Calculated properties

Crystal  Symmetry  System  Theory  Average outward displacement of the defect's nearest neighbors [angstrom]  Largest host-atom relaxation distance [angstrom]
VNbMo2O10  P4mm  neutral O vacancy (next to 1 Mo and 1 V), 28-atom cell  DFT (r2SCAN)  -0.279  2.103
hafnon (HfSiO4)  -  neutral vacant Hf site, 36-site supercell  DFT (r2SCAN)  0.135  0.169
Rh2AsBi  No. 14  neutral antisite As on the Bi sublattice, 32-site supercell  DFT (r2SCAN)  -0.114  0.161
Ga4ZnAu3La2  No. 115  neutral vacant Au site (4-fold site), 30-site supercell  DFT (r2SCAN)  -0.070  0.138
SnGe7C2  No. 119  neutral antisite C on the Ge sublattice (site 4 of 4), 50-site supercell  DFT (r2SCAN)  -0.921  1.304
Ag3Mg  No. 12  neutral vacant Ag site (site 1 of 3), 32-site supercell  DFT (r2SCAN)  -0.034  0.102
Cd4SnS3Te2  Cm  neutral Cd vacancy (site 2 of 4), 30-atom cell  DFT (r2SCAN)  0.090  0.375
Zn6Ca2Si3  No. 157  neutral vacant Ca site, 33-site supercell  DFT (r2SCAN)  -0.040  0.104